{"formula": "Mg1 Se1 Te1 Zn1", "sg": "Cc", "xc": "PBEsol", "hole eff. mass (directional harmonic avg.) [m_e]": 0.343, "Hill-averaged shear modulus G_H [GPa]": 18.06, "aggregate Young's modulus Y (VRH) [GPa]": 48.18, "Hill-averaged Poisson ratio": 0.334, "aggregate compressional wave velocity V_P [km/s]": 4.005}
{"formula": "Bi1 In1 Se1", "sg": "P2₁/m", "xc": "LDA", "hole eff. mass (directional harmonic avg.) [m_e]": 0.398, "Hill-averaged shear modulus G_H [GPa]": 10.82, "aggregate Young's modulus Y (VRH) [GPa]": 28.29, "Hill-averaged Poisson ratio": 0.307}
{"formula": "Br4 Ca2 Cd1 I2", "sg": "C2/m", "xc": "rVV10", "hole eff. mass (directional harmonic avg.) [m_e]": 0.940, "Hill-averaged shear modulus G_H [GPa]": 8.45, "aggregate Young's modulus Y (VRH) [GPa]": 21.84, "ω_max(Γ) of the simulation cell [1/cm]": 224.8, "ΔE_mix vs. C2/m Ca₂CdI₆ and C2/m Ca₂CdBr₆ [meV/atom]": 5.773, "Hill-averaged Poisson ratio": 0.292}
{"formula": "O6 Sr2 Ti1 Zr1", "sg": "C2/m", "xc": "rMS-RPBEl", "remark": "doubtful", "hole eff. mass (directional harmonic avg.) [m_e]": 1.843}
{"formula": "Pb3SnTe4", "sg": "R-3m", "xc": "r2SCAN+rVV10", "remark": "doubtful", "hole eff. mass (directional harmonic avg.) [m_e]": 0.105}
{"formula": "MgK2ZnH4F2", "sg": "I4/mmm", "xc": "MS-PBEl", "hole eff. mass (directional harmonic avg.) [m_e]": 0.624}
{"formula": "ordered GaP₀.₈As₀.₂", "sg": "I-4", "xc": "r2SCAN", "hole eff. mass (directional harmonic avg.) [m_e]": 0.209}
{"formula": "MgGeN2", "sg": "Cm", "xc": "LDA", "remark": "doubtful", "hole eff. mass (directional harmonic avg.) [m_e]": 1.368}
{"formula": "Mg1 Pb3 Se3 Te1", "sg": "R3m", "xc": "mBEEF", "hole eff. mass (directional harmonic avg.) [m_e]": 0.802}
{"formula": "Rb2I2Br3Cl", "sg": "R3m", "xc": "PBEsol", "hole eff. mass (directional harmonic avg.) [m_e]": 1.246, "Hill-averaged shear modulus G_H [GPa]": 3.98, "aggregate Young's modulus Y (VRH) [GPa]": 10.59, "ω_max(Γ) of the simulation cell [1/cm]": 232.6, "ΔE_mix vs. R-3m RbIBr₂ and R-3m RbICl₂ [meV/atom]": 2.445, "Hill-averaged Poisson ratio": 0.332}
{"formula": "zinc silicon nitride (ZnSiN₂)", "sg": "I-42d", "xc": "r2SCAN", "hole eff. mass (directional harmonic avg.) [m_e]": 1.182}
{"formula": "Ge1 In1 S3", "sg": "C2/m", "xc": "optB86b-vdW", "remark": "doubtful", "hole eff. mass (directional harmonic avg.) [m_e]": 0.807}
{"formula": "As1 Ga1 In1 S3 Sc1", "sg": "Cm", "xc": "r2SCAN+D3(BJ)-ATM", "remark": "doubtful", "hole eff. mass (directional harmonic avg.) [m_e]": 0.516}
{"formula": "caesium nitrite (CsNO₂)", "sg": "Imm2", "xc": "LDA", "remark": "doubtful", "hole eff. mass (directional harmonic avg.) [m_e]": 2.189}
{"formula": "Ga2 In2 S2 Se1 Te1", "sg": "Cm", "xc": "HSE06+D3(BJ)", "hole eff. mass (directional harmonic avg.) [m_e]": 0.299, "Hill-averaged shear modulus G_H [GPa]": 18.86, "aggregate Young's modulus Y (VRH) [GPa]": 47.48, "ω_max(Γ) of the simulation cell [1/cm]": 336.1, "ΔE_mix vs. Cm Ga₄TeSeS₂ and Cm In₄TeSeS₂ [meV/atom]": 8.653, "Hill-averaged Poisson ratio": 0.259}
{"formula": "Ag1 Cu1 Se2 Si1 Te2 Zn1", "sg": "P1", "xc": "TASK", "hole eff. mass (directional harmonic avg.) [m_e]": 0.462}